First-principles data

HSE06 hybrid DFT run on AlGeO3 in P63/mcm finished: magnetization M = 0.00 Bohr magnetons per atom
a fit to the RPA's screening (on r2SCAN's bands) run on LiO3V in P21 finished: screening parameter μ = 1.27 Å⁻¹